Computed values

the reaction C2H2* + O* → CHC* + OH* on Rh(211); optB88-vdW//rev-vdW-DF2 (remark: the same calculation in rev-vdW-DF2 missed its lab check); barrier height from the separately adsorbed reactants: 1.30 eV
c-Si, (Vac$_{Si}$ + N$_{Si}$) complex, charge state +1, C_3v symmetry; HSE06 at r2SCAN's lattice; average N–Si bond length (3 bonds of the defect N, 64-site supercell, single k-point): 1.834 Å
amorphous MoO3 with 4.1 OH per nm² (a model of molybdenum's native oxide), reaction O-H* + Ru(EtCp)(NC4H4) → O-Ru(NC4H4)* + EtCpH (Ru(EtCp)(NC4H4) = (ethylcyclopentadienyl)(pyrrolyl)ruthenium), 1.46 nm² cell, gas at 10 Pa; transition-state theory on r2SCAN+rVV10 (remark: this method missed its lab check on sticking probabilities; one patch of a glass that a learned potential made; with estimated vibrations); log10(r$_{net}$ / s⁻¹) per site at 150 °C, competing reactions neglected: -7.4; log10(r$_{net}$ / s⁻¹) per site at 250 °C, competing reactions neglected: -4.1; log10(r$_{net}$ / s⁻¹) per site at 350 °C, competing reactions neglected: -3.4; log10(r$_{net}$ / s⁻¹) per site at 450 °C, competing reactions neglected: -3.0
aqueous equilibrium [Au(H2O)2]⁺ + C3H2O4²⁻ ⇌ [Au(C3H3O4)(OH)]⁻ + H2O, ligand, in any protonation state: malonate; ωB97M-V/SMD//B3LYP-D4 with 12 explicit outer waters plus a DLPNO-CCSD(T) correction found without them (remark: the same calculation in ωB97M-V/SMD missed its lab check; the method's mean absolute error on like measurements is 2.3 log units); log10 K$_{assoc}$ at T = 25 °C: 4.0